compound	space group	theory	mean nearest-neighbour (NN) distance of strontium for a coordination number of 14 [angstrom]
ClN₃Sr	P2₁/m, #11	hybrid DFT (HSE06)	3.134